## LiCaSn (P-6m2)
r²SCAN results
unit cell dimension a: 4.900 Å
c-axis lattice parameter: 10.84 Å
volumetric mass density: 3.664 g/cm3
average nearest-neighbor distance ⟨dNN⟩: 2.979 Å

## NbO₄W (Cmmm, No. 65), [100] axis strained uniaxially by -0.75%
GGA-PBEsol results
unit cell dimension a: 6.930 Å
cell parameter along the b axis: 7.042 Å
c-axis lattice parameter: 2.775 Å
volumetric mass density: 8.358 g/cm3
average nearest-neighbor distance ⟨dNN⟩: 1.987 Å
minimum distance from W to its nearest neighbors: 1.947 Å